* Hf2Rh3Cd (space group P-3m1), (11-20) surface: DFT-r2SCAN surface energy per unit area 1.69 J/m²
* BaPt2SnBi (space group P21/m), (103) surface: r²SCAN+rVV10 surface energy per unit area 0.89 J/m²
* Pb2TeSe (space group R-3m), (10-14) surface: DFT-r2SCAN surface energy per unit area 0.23 J/m²
* NiPdSb6 (space group C2/m), (010) surface, treated as non-magnetic: r²SCAN+rVV10 surface energy per unit area 0.68 J/m²
* η-Ti3N2 (space group R-3m), (0001) surface: DFT-r2SCAN surface energy per unit area 2.68 J/m²
* ZrTi2N (space group Cmmm), (041) surface: DFT-r2SCAN surface energy per unit area 2.26 J/m²
* Sr3CaTi4O12 (space group Pm), (021) surface: DFT-r2SCAN surface energy per unit area 1.24 J/m²
* Zr5Sn3 (space group P63/mcm), (0001) surface: r²SCAN+rVV10 surface energy per unit area 1.79 J/m²